Ca2CrSbO6 (P21/c), (010) surface, ending in 2 O over Ca, from the bulk band edges
functional: HSE06
electron affinity: 3.30 eV

rhombohedral CdAlSbSe(11-20) slab (R3m), CdAlSbSe-terminated, with CdAlSbSe beneath, from the bulk band edges
functional: r²SCAN+rVV10
electron affinity: 4.33 eV

cubic LaCu7O12 (lanthanum copper oxide) (Im-3), (110) face, terminated by 2 O, with Cu4O2 beneath, from the bulk band edges
functional: r2SCAN
electron affinity: 6.58 eV

Co2Sn3Te3 (R-3), (01-12) surface, ending in half a plane of Sn over Te, from the bulk band edges
functional: r2SCAN
electron affinity: 3.94 eV

triclinic CsPO2S(010) slab (P-1), S-terminated, with Cs beneath, from the bulk band edges
functional: r²SCAN+rVV10
electron affinity: 0.86 eV

rhombohedral BaNi2(PO4)2(0001) slab (R-3), terminated by a half layer of Ba, with O beneath, from the bulk band edges
functional: HSE06
electron affinity: 0.15 eV

monoclinic Ba2Bi2O2S3(20-1) slab (C2/m), S-terminated, with Bi beneath, from the bulk band edges
functional: HSE06
electron affinity: 3.01 eV

Li4GeO4 (Cmcm), (111) surface, ending in Li over O and 2 Li, from the bulk band edges
functional: r2SCAN
electron affinity: 0.12 eV

tetragonal MgCdZn2S4 (magnesium cadmium zinc sulfide) (I-42m), (102) face, MgCdZn2S4-terminated, with MgCdZn2S4 beneath, from the bulk band edges
functional: r2SCAN
electron affinity: 3.81 eV

monoclinic AgAlTeS(11-1) slab (Cc), S-terminated, with Al beneath, from the bulk band edges
functional: HSE06
electron affinity: 3.65 eV

cubic SnS2 (tin sulfide) (Fd-3m), (111) face, terminated by a half layer of Sn, with 4 S beneath, from the bulk band edges
functional: HSE06
electron affinity: 4.67 eV
experiment: SnS2 (P-3m1): electron affinity = 4.16 eV (single crystal, 300 K, slight surface contamination, possible band bending, XPS and IPES)

rhombohedral InGeTe3(10-17) slab (R-3), Te-terminated, with Te (out of GeTe), Ge (out of GeTe), In, Te and Te beneath, from the bulk band edges
functional: HSE06
electron affinity: 4.51 eV

rhombohedral beta-CuSCN(10-10) slab, CuSCN-terminated, with CuSCN beneath, from the bulk band edges
functional: HSE06
electron affinity: 2.21 eV

rhombohedral Sr4IrO6 (strontium iridium oxide) (R-3c), (11-20) face, terminated by 2 Sr, with 2 O beneath, from the bulk band edges
functional: r2SCAN
electron affinity: 2.24 eV

orthorhombic Sb2Te2S(011) slab (Pnma), Te-terminated, with Sb beneath, from the bulk band edges
functional: HSE06
electron affinity: 4.66 eV

tetragonal VO2 (vanadium oxide) (I4/m), (110) face, O-terminated, with V beneath, from the bulk band edges
functional: r²SCAN+U
electron affinity: 5.44 eV